Calculated properties

* orthorhombic Cs₂AgBi (Cmcm): r2SCAN volume 44.5 Å³/atom